According to r²SCANh, trigonal CsFe(SO4)2 (P-3) has a largest atomic magnetic moment of 4.08 μB, a magnetization of 0.00 T and a ferromagnetic stabilization energy relative to the lowest competing magnetic order of -5 meV per magnetic atom.
According to r2SCAN, hexagonal Pr3MgAu5 (P6_3/mcm) has a modulus of rigidity (G) of 19 GPa and a Young's modulus (Y) of 54 GPa.
According to r2SCAN, Mn8FeH (I4/mmm) has a net magnetization of 0.00 μB/atom.
At the HSE06 level, orthorhombic ordered Hf0.5Ti0.5O2 (Cmmm) shows a computed Eg (direct) of 3.88 eV.
At the r²SCAN+rVV10 level, Cr5O9Cl6 (Pm) shows a density ρ of 2.54 g/cm³, an E_compound − E_competing phases of 95 meV atom⁻¹ and a crystal binding energy relative to isolated atoms of 4.24 eV atom⁻¹.
At the LDA level, Pb2HgF6 (P-62c) (compare: mixture) shows a computed LDA band gap of 2.49 eV.
According to PBE, tetragonal VO2 (P4_2/nmc) has a ΔEf of -2.20 eV atom⁻¹. Experiment gives V2O4 (α, P21/c) a formation enthalpy of -341.1 kcal/mol (298 K).
At the HSE06 level, tetragonal AgIn3As2S2 (P-4m2) shows a computed band gap of 0.64 eV.